DFT results

Within r2SCAN, AsAuO8P2 in C2/m is found to have an average atomic basin volume of gold from Bader analysis of 31.0 Å³, an average atomic basin volume of arsenic from Bader analysis of 5.4 Å³, an average atomic basin volume of phosphorus from Bader analysis of 2.8 Å³ and an average atomic basin volume of oxygen from Bader analysis of 14.4 Å³.

Ca2LaPdSr in P4/mmm was studied in r2SCAN, where its average atomic basin volume of strontium from Bader analysis equals 37.3 Å³, its average atomic basin volume of calcium from Bader analysis equals 21.4 Å³, its average atomic basin volume of lanthanum from Bader analysis equals 54.6 Å³ and its average atomic basin volume of palladium from Bader analysis equals 59.5 Å³.

Within r2SCAN, CuLi5Te3 in C2/c is found to have an average atomic basin volume of lithium from Bader analysis of 4.0 Å³, an average atomic basin volume of copper from Bader analysis of 18.7 Å³ and an average atomic basin volume of tellurium from Bader analysis of 53.0 Å³.

Within r2SCAN, Be2F6KLi in C2/c is found to have an average atomic basin volume of potassium from Bader analysis of 17.2 Å³, an average atomic basin volume of lithium from Bader analysis of 3.2 Å³, an average atomic basin volume of beryllium from Bader analysis of 1.3 Å³ and an average atomic basin volume of fluorine from Bader analysis of 14.6 Å³.

Within r2SCAN, AlIr3Sc4 in P4/mmm is found to have an average atomic basin volume of scandium from Bader analysis of 10.0 Å³, an average atomic basin volume of iridium from Bader analysis of 26.3 Å³ and an average atomic basin volume of aluminum from Bader analysis of 18.1 Å³.

MgNi6Ga6 in Immm was studied in r2SCAN, where its average atomic basin volume of magnesium from Bader analysis equals 5.8 Å³, its average atomic basin volume of nickel from Bader analysis equals 12.7 Å³ and its average atomic basin volume of gallium from Bader analysis equals 14.6 Å³.

GaPSc2 in Cmcm was studied in r2SCAN, where its average atomic basin volume of scandium from Bader analysis equals 11.6 Å³, its average atomic basin volume of gallium from Bader analysis equals 25.6 Å³ and its average atomic basin volume of phosphorus from Bader analysis equals 29.1 Å³.

Within r2SCAN+rVV10, C14H26Cl4Hg2N2O4P2S2 in P-1 is found to have an average atomic basin volume of nitrogen from Bader analysis of 14.1 Å³, an average atomic basin volume of hydrogen from Bader analysis of 6.2 Å³, an average atomic basin volume of mercury from Bader analysis of 22.7 Å³, an average atomic basin volume of carbon from Bader analysis of 9.8 Å³, an average atomic basin volume of phosphorus from Bader analysis of 4.4 Å³ and an average atomic basin volume of oxygen from Bader analysis of 14.5 Å³.

IrSnTi in Pnma was studied in r2SCAN, where its average atomic basin volume of titanium from Bader analysis equals 11.1 Å³, its average atomic basin volume of iridium from Bader analysis equals 22.2 Å³ and its average atomic basin volume of tin from Bader analysis equals 20.5 Å³.

Ca3N4Np in I4/mmm was studied in r2SCAN, where its average atomic basin volume of calcium from Bader analysis equals 12.1 Å³, its average atomic basin volume of neptunium from Bader analysis equals 15.9 Å³ and its average atomic basin volume of nitrogen from Bader analysis equals 16.1 Å³.

Within r2SCAN+rVV10, BiBr6Gd in C2 is found to have an average atomic basin volume of gadolinium from Bader analysis of 17.0 Å³, an average atomic basin volume of bismuth from Bader analysis of 21.7 Å³ and an average atomic basin volume of bromine from Bader analysis of 39.8 Å³.

Ba2GaNbO6 in R-3m was studied in r2SCAN, where its average atomic basin volume of barium from Bader analysis equals 22.0 Å³, its average atomic basin volume of gallium from Bader analysis equals 7.2 Å³, its average atomic basin volume of niobium from Bader analysis equals 8.7 Å³ and its average atomic basin volume of oxygen from Bader analysis equals 13.0 Å³.